- HfGe (Pnma): HSE06 volume 18.2 Å³ per atom
- Al2SbBi (P-4m2, #115): PBEsol volume 30.6 Å³ per atom
- arsenic(III) selenide (P-3m1, #164), +1.6% biaxial strain in the (0001) plane: r2SCAN+D3(BJ) energy relative to the unstrained cell 4.698 meV/atom, mean in-plane stress, positive in tension 1.974 GPa
- CoS (F-43m): WC calculated band gap 0.00 eV
- Nb4CN3 (Pm, #6): MACE-MPA-0 (machine-learned potential) (remark: without LO-TO splitting) top optical phonon 640 cm⁻¹
- Cd2TiSe2S2 (Fmm2, #42): PBEsol volume 26.3 Å³ per atom
- BeCdHg2Te4 (P-42m, #111): PBEsol elastic constant C13 38.15 GPa, elastic constant C33 59.21 GPa, elastic constant C44 24.58 GPa, Poisson's ratio (Hill average) 0.328, longitudinal speed of sound in a polycrystal 3.159 km/s, transverse speed of sound in a polycrystal 1.599 km/s
- Hf4AlC2As (P-6m2, #187): MACE-MPA-0 (machine-learned potential) volume 16.2 Å³ per atom
- Cs2BaCd2Se4 (C2/m, #12), +2.4% uniaxial strain along [100]: PBEsol energy relative to the unstrained cell 2.400 meV/atom, uniaxial stress, positive in tension 0.920 GPa
- BAl4Sb3As2 (R3m, #160): SevenNet-0 (machine-learned potential) shear modulus (Hill average) 16.49 GPa, Young's modulus (Hill average) 45.13 GPa, elastic constant C11 74.75 GPa, elastic constant C12 44.66 GPa, elastic constant C13 42.82 GPa, elastic constant C33 111.4 GPa
- Ga2AlN3 (P3m1, #156), +1.5% uniaxial strain along [0001]: PET-MAD-S 1.6 (machine-learned potential) volume 11.2 Å³ per atom
- Ca4BiTe2Br (I4/mmm, #139), at 1 GPa: r²SCAN volume 31.4 Å³ per atom